Simulation summary

Crystal  Space group  System  Theory  Remark  Result
SnGe<sub>2</sub>  C2/m, monoclinic  (1 0 0) surface plane, 12.6 Å film, hydrogen-capped  PBEsol+D3(BJ)  -  computed minimum direct band gap 0.224 eV
zinc tantalate  P4<sub>2</sub>/mnm, tetragonal  -  DFT-PBEsol  -  formation energy from the elements -2.56 eV/atom
V<sub>7</sub>Ni  Im-3m, cubic  Va<sub>V</sub><sup>0</sup> (next to 2 Ni and 6 V), 32-atom cell  vdW-DF3-opt2  -  density of states within about 0.4 eV of the Fermi energy 1.402 states/eV per atom
Ta<sub>2</sub>Mo<sub>2</sub>S<sub>3</sub>Se<sub>5</sub>  Cm, monoclinic  -  vdW-DF-C09  doubtful: it includes the strain energy of another functional's geometry  formation energy from the elements -0.92 eV/atom
Ba<sub>6</sub>Au<sub>3</sub>AsP<sub>2</sub>  Immm, orthorhombic  -  DFT-r2SCAN  doubtful  electron effective mass m* 0.17 mₑ
TiTa2AlC2  P63/mmc  Si substituting for Al, 1 in 8  BEEF-vdW  -  density of states within about 0.4 eV of the Fermi energy 0.288 states/eV per atom
scheelite calcium tungstate  -  Sn<sub>Ca</sub>, 12.5% Sn  DFT-PBEsol  -  computed max. energy gap near E<sub>F</sub> 2.804 eV; computed E<sub>LUMO</sub> − E<sub>HOMO</sub> 2.804 eV
InAgFr$_2$Cl$_6$  #225  oxygen incorporated on the chlorine sublattice ($\mathrm{O_{Cl}}$), 1-in-24 replacement  r2SCAN+D3(BJ)-ATM  -  total spin moment m<sub>s</sub> of the cell 0.999 Bohr magnetons; maximum local spin moment 0.552 Bohr magnetons
WTiSi<sub>2</sub>  Pmn2<sub>1</sub>, orthorhombic  (1 0 0) surface plane, 6.0 Å film  DFT (LDA)  -  density of states within about 0.2 eV of the Fermi energy 0.682 states/eV per atom
ScAlGeSe  I-4m2, tetragonal  -  TPSS  -  density of states within about 0.4 eV of the Fermi energy 0.366 states/eV per atom
gadolinium tritelluride  -  2D sheet  DFT-HSE06  -  electron work function 4.95 eV
Sc<sub>3</sub>HfCo<sub>4</sub>  Pmmm, orthorhombic  Va<sub>Sc</sub><sup>0</sup> (8-fold site), 32-atom cell  DFT-r2SCAN  -  average nearest-neighbor outward relaxation at the defect site 0.098 angstrom; maximum host-atom displacement Δr<sub>max</sub> 0.163 angstrom
PtPb<sub>2</sub>  I4/mcm, tetragonal  (1 0 0) surface plane, 7.0 Å film  SevenNet-l3i5 (machine-learned potential)  -  surface formation energy 0.26 J/m2
MnFe<sub>2</sub>Ni  I4/mmm, tetragonal  (1 0 0) surface plane, 3.5 Å film  BEEF-vdW  -  electron work function 4.33 eV
CeAu4ZnGa  I-4m2  -  HISS  -  density of states within about 0.4 eV of the Fermi energy 0.329 states/eV per atom; near-E<sub>F</sub> spin polarization 0.29 %; maximum local spin moment 0.994 Bohr magnetons
rhombohedral aluminum carbide  -  Sb<sub>Al</sub> (site 1 of 2), 1 in 28  SOGGA  -  substitution energy E<sub>sub</sub> 4.70 eV
LaTi<sub>2</sub>Ga<sub>4</sub>  I4/mmm, tetragonal  (1 0 0) surface plane, 13.7 Å film  DFT-PBEsol  -  electron work function 4.36 eV
In<sub>3</sub>AlAs<sub>2</sub>Sb<sub>2</sub>  Cm, monoclinic  Sn<sub>Sb</sub> (site 3 of 4), 1 in 8  DFT-r2SCAN  -  substitution energy E<sub>sub</sub> 1.01 eV
Ti<sub>4</sub>Rh<sub>2</sub>Pt<sub>2</sub>CuAg<sub>3</sub>Al<sub>4</sub>  I-42m, tetragonal  -  r2SCAN-L  doubtful: it includes the strain energy of another functional's geometry  formation energy from the elements -0.53 eV/atom
ZrNbAlC  P-6m2, hexagonal  -  DFT (LDA)  -  computed electronic band gap 0.00 eV
VTlF<sub>2</sub>  -  (11-20) slab, about 10 Å thick (on the ordered crystal's own axes), with Ga for the outermost Tl  DFT-PBEsol  -  maximum local spin moment 2.331 Bohr magnetons
tetracobalt nitride  Pm-3m, cubic  Cl<sub>N</sub>, 1 in 8  DFT-r2SCAN  doubtful  total spin moment m<sub>s</sub> of the cell 54.84 Bohr magnetons
magnesium orthosilicate  P-3m1, trigonal  Sc<sub>Mg</sub> (site 1 of 2), 1 in 8  DFT-PBEsol  -  total spin moment m<sub>s</sub> of the cell 0.908 Bohr magnetons; maximum local spin moment 0.546 Bohr magnetons
Zr<sub>2</sub>Al<sub>3</sub>  -  (110) slab, about 9 Å thick ({210} on the underlying cubic axes), with Ga for the outermost Al  DFT (LDA)  -  density of states within about 0.2 eV of the Fermi energy 0.824 states/eV per atom
orthorhombic ruthenium diboride  -  (1 0 0) surface plane, 8.6 Å film  DFT-r2SCAN  -  surface formation energy 2.67 J/m2
Y6Au5Sn  Cmmm  -  DFT-PBEsol  -  K<sub>0</sub> 90 GPa
TiNbSn<sub>4</sub>  I4/mcm, tetragonal  Hf<sub>Nb</sub>, 1 in 4  DFT-PBEsol  -  density of states within about 0.4 eV of the Fermi energy 0.727 states/eV per atom
LaMnOTe<sub>2</sub>  C2/m, monoclinic  -  mBEEF  not the ground state  density of states within about 0.4 eV of the Fermi energy 0.200 states/eV per atom; maximum local spin moment 4.322 Bohr magnetons
Sr<sub>4</sub>Ag<sub>2</sub>Cu<sub>2</sub>BiAs<sub>3</sub>  Imm2, orthorhombic  -  PET-OMat-S (machine-learned potential)  -  volume 25.7 Å^3/atom
Zr<sub>2</sub>Ti<sub>2</sub>NbN<sub>5</sub>  R-3m, rhombohedral  Sn<sub>Nb</sub>, 1 in 4  DFT-PBEsol  -  substitution energy E<sub>sub</sub> 5.11 eV
Hf<sub>3</sub>Zr<sub>3</sub>ZnBi<sub>2</sub>  P31m, trigonal  Sn<sub>Bi</sub>, 1 in 12  DFT-r2SCAN  -  substitution energy E<sub>sub</sub> -0.32 eV
CsMnBiCl<sub>6</sub>  P312, trigonal  (11-20) surface plane, 3.4 Å film  PBEsol+DMFT  -  largest paramagnetic-state d-shell local moment at long times 4.860 Bohr magnetons; highest instantaneous on-site magnetic moment of the d electrons 4.874 Bohr magnetons